Computed values

L12 PtNi3, Pd(Ni) center, 1 out of 24 by r²SCAN -> lattice parameter a 3.638 angstrom, average of the 12 shortest interatomic distances from the doping site 2.618 angstrom, relative change in mean atomic volume 1.244 %
Ba2PbF6(100) slab (Immm, no. 71), 6.4 Å thick by HISS -> conduction band minimum below the vacuum level 0.61 eV
Ga3Al4P2As5 (I-4m2, no. 119), neutral P(Ga) center (next to 2 As and 2 P), 28-atom cell, chemical potentials of the pure elements by DFT-LDA (remark: doubtful: it includes the strain energy of another functional's geometry) -> energy of formation 2.37 eV
Sc4PdNi3(10-10) slab (R-3m, no. 166), 6.5 Å thick by r2SCAN+rVV10 (remark: doubtful: it includes the strain energy of another functional's geometry) -> γ_surf 1.81 J/m^2
Sn2SSe (Pmc21), sheet, 4 layers by HSE06@PBE -> calculated VBM–CBM gap 0.95 eV
NiAgZn4(100) slab (C2/m, no. 12), 8.6 Å thick by r²SCAN -> γ_surf 1.01 J/m^2
LaFePtB2 (F222, no. 22) by r²SCAN -> mean atomic volume 14.7 Å³ per atom
V2AuS4 (Imm2), (100) surface, 6.3 Å film by GGA-PBEsol -> WF 4.83 eV
LiZrPdAl (F-43m, no. 216), Mg(Li) center, 1 out of 8 by rev-vdW-DF2 -> calculated widest DOS gap near the Fermi level EF 0.434 eV, calculated electronic gap between occupied and empty levels 0.000 eV
Nb4N5 (I4/m, no. 87), Na(Nb) center, dopant: Na, 25% by r2SCAN-L -> N(E) within ~0.4 eV of EF 0.185 states/eV per atom
YZr2Ga(001) slab (Cmcm, no. 63), 8.3 Å thick by HSE -> WF 3.34 eV
MoMnFeAl (F-43m) by rev-vdW-DF2 -> N(E) within ~0.2 eV of EF 0.402 states/eV per atom, mean Fermi speed 2.048 10⁵ m/s
melilite-type Ba2CoSi2O7, Sr(Ba) center, dopant: Sr, 12.5% by PBEsol+DMFT -> largest paramagnetic-state d-shell local moment at long times 2.885 Bohr magnetons, largest equal-time local magnetic moment of any d shell 2.905 Bohr magnetons
Fe5Co2Ni (Pm), neutral Ni-on-Fe antisite (next to 1 Co, 5 Fe and 2 Ni), 32-atom cell, from the pure elements by GGA-PBEsol -> energy of formation -0.02 eV
Sr2CaSnTe4 (P2/m, no. 10) by HSE -> calculated VBM–CBM gap 2.31 eV
IrCoNi2Al4 (R-3m, no. 166), neutral Ni(Ir) center, 32-atom cell, chemical potentials of the pure elements by r²SCAN -> energy of formation 0.69 eV
Li2BaAs2 (I4/mmm, no. 139) by GGA-PBEsol -> C44 40.04 GPa, isotropic Poisson ratio (VRH) 0.169, aggregate compressional wave velocity VP 4.389 km s⁻¹, aggregate shear-wave velocity VS 2.770 km s⁻¹, θD from elastic constants 325.9 K
K5CoPoO2 (P4/mmm, no. 123), Te(Po) center, 1 out of 4 by B1WC -> calculated widest DOS gap near the Fermi level EF 1.877 eV, calculated electronic gap between occupied and empty levels 1.877 eV, total spin moment per cell 8 Bohr magnetons, largest on-site spin moment 1.842 Bohr magnetons
Ca3Ni2Ga3 (P-1, no. 2), neutral Ga(Ni) center, 32-atom supercell by r²SCAN -> N(E) within ~0.4 eV of EF 0.495 states/eV per atom
ScPbIO6(11-20) slab (P312, no. 149), 8.1 Å thick by HSE -> valence band maximum below the vacuum level 8.01 eV
Sc2Ir2O7 (Fd-3m), neutral O interstitial, 44-atom cell by r²SCAN -> N(E) within ~0.4 eV of EF 0.366 states/eV per atom
In5AlAs2P2Sb2 (Pm, no. 6) by HSE (remark: doubtful: it includes the strain energy of another functional's geometry) -> excess enthalpy over a mechanical mixture of Pm In5AlP4Sb2 and Pm In5AlAs4Sb2 2.184 meV atom⁻¹
Cu2HgSnTe4 (I-42m, no. 121), Lu(Sn) center, 1 out of 4 by r²SCAN -> lattice parameter a 6.233 angstrom, cell parameter along the c axis 12.53 angstrom, average of the 4 shortest interatomic distances from the doping site 2.879 angstrom, relative change in mean atomic volume 0.435 %
Sr2Bi2O2S3 (C2/m, no. 12), Sb(S) center (10-fold site), 1 out of 9 by DFT-LDA -> total spin moment per cell 0.993 Bohr magnetons, largest on-site spin moment 0.220 Bohr magnetons
Ir7Ga (Fm-3m, no. 225), Zn(Ga) center, 1 out of 4 by r2SCAN+SOC -> substitutional energy 0.27 eV
W3MoSe3Te5 (P3m1, no. 156) by HSE -> calculated widest DOS gap near the Fermi level EF 0.913 eV, calculated electronic gap between occupied and empty levels 0.913 eV
dehydroxylated pyrophyllite (Al2Si4O11) (P-1) by r2SCAN+D3(BJ) -> harmonic mean of the directional hole effective masses 4.063 mₑ
MgNi (P6_3/mmc, no. 194) by r2SCAN+rVV10 (remark: doubtful: it includes the strain energy of another functional's geometry) -> ΔEf -0.08 eV per atom
V3CoNi2Si3(11-20) slab (P3m1, no. 156), 5.6 Å thick by r²SCAN -> WF 4.47 eV
ordered Cd0.5Zn0.5S (F-43m, no. 216), neutral S(i) center, 32-atom supercell by DD-RSH-CAM -> calculated widest DOS gap near the Fermi level EF 2.521 eV, calculated electronic gap between occupied and empty levels 2.521 eV
CsFeI3 (C2/m, no. 12) by SCAN+rVV10 -> net spin moment 0.80 μ_B/atom
Ag3Au3Sn4Sb4 (P-1, no. 2) by GGA-PBEsol -> density 9.364 g/cc, average nearest-neighbor distance ⟨dNN⟩ 2.746 angstrom, lattice parameter a 6.757 angstrom, length of lattice vector b 6.795 angstrom, average distance from Au to its 7 nearest neighbors 2.830 angstrom, average distance from Ag to its 7 nearest neighbors 2.842 angstrom